Simulation summary

Calculations on NaCl-type lanthanum arsenide(0 0 1) surface (12.2 Å film) with DFT-PBEsol yield a WF of 3.7 eV.